Calculated properties

r2SCAN run on S diffusion along the Σ7 (21-30)[0001] symmetric tilt grain boundary in hcp Ru (remark: this method missed its lab check; may depend on the cell's width) finished: S interstitial/interstitialcy migration energy, [4-510] direction = 3.16 eV